DFT results

FeGeP2 (space group Pna21) was studied in DFT-r2SCAN, where its volume equals 19.3 Å³/atom. Within DFT-r2SCAN, PuW2O7 (space group Cmc21) (remark: the magnetic order is undecided) is found to have a net magnetic moment of 0.00 μB/atom.